| compound | space group | functional | tuned fraction of short-range exact exchange [%] | second central moment of the Wannier function used in the tuning procedure [Å²] |
|---|---|---|---|---|
| ordered Mg0.5Cd0.5GeAs2 | I-4 | an optimally tuned hybrid (PBE-based) | 24.5 | 3.77 |
| SrCuScTe3 | Cmcm | an optimally tuned hybrid (PBE-based) | 33.5 | 3.09 |
| ordered CdSe0.5S0.5 | I-42d | an optimally tuned hybrid (PBE-based) | 33.8 | 3.08 |
| MgZn2Se3 | Cmc21 | an optimally tuned hybrid (PBE-based) | 40.6 | 2.25 |
| Ba2OTe | P4/nmm | an optimally tuned hybrid (PBE-based) | 41.3 | 3.46 |
| AgCN | R3m | an optimally tuned hybrid (PBE-based) | 38.2 | 1.64 |
| defect chalcopyrite ZnGa2S4 | I-4 | an optimally tuned hybrid (PBE-based) | 29.4 | 2.07 |
| ReAlGe | I4mm | an optimally tuned hybrid (PBE-based) | 9.0 | 3.30 |
| ordered Mg0.5Hg0.5Te | R3m | an optimally tuned hybrid (PBE-based) | 40.0 | 2.99 |
| Na6GaNb3Si6O24 | P1 | an optimally tuned hybrid (PBE-based) | 33.5 | 0.90 |
| BeSnAsP | Cc | an optimally tuned hybrid (PBE-based) | 24.2 | 7.16 |
| chalcopyrite ZnSiAs2 | - | an optimally tuned hybrid (PBE-based) | 26.4 | 3.17 |
| ordered Hg0.5Cd0.25Zn0.25S | I-42m | an optimally tuned hybrid (PBE-based) | 27.4 | 2.47 |
| ordered Cd0.2Zn0.8O | I-4m2 | an optimally tuned hybrid (PBE-based) | 24.4 | 1.05 |
| LaNd3Ga4O12 | Pm | an optimally tuned hybrid (PBE-based) | 24.6 | 1.41 |
| AgCd2InS4 | Cm | an optimally tuned hybrid (PBE-based) | 27.8 | 2.19 |